DFT results

CaAuGa (Pnma) | r²SCAN | width of the hyperbolic energy window 0.00 eV | C* (CIE L*C*h) 5 | color coordinate L* 78 | CIELAB red–green component -2 | CIE 1976 colour parameter b* -4 | plasma energy (minimum over polarisation directions) 3.23 eV
Ni4Be2Si (I4/mmm) | r²SCAN | net magnetization 0.00 μB/atom